Simulation summary

Mn₀.₅Zn₀.₅Ni (Pm-3m), random mixed crystal
functional: r²SCAN
formation energy from the elements: -0.26 eV per atom

defect chalcopyrite ZnGa₂Se₄ (I-4), N incorporated on the Se sublattice
functional: r²SCAN with HSE06 band edges
remark: further charges may be stable
number of singly occupied orbitals in the 0 charge state: 1
number of singly occupied orbitals in the -1 charge state: 0.00

HfZrO4 (Pc), Sr on Hf's site next to Y on Hf's site, an ordered alloy
functional: HSE
remark: the host may rearrange around Sr_Hf–Y_Hf(+2); the host may rearrange around Sr_Hf(+2)
binding energy of the complex for (Sr_Hf–Y_Hf)•• formed from Sr_Hf•• + Y_Hf× (> 0 is attractive): 0.23 eV

LiPd(IO₃)₄ (P-1)
functional: r²SCAN+rVV10
energy cost of exfoliation per unit area (ΔE_exf): 37.8 meV/Å^2
E_exf: 64 meV per atom
ionisation energy of the monolayer: 6.25 eV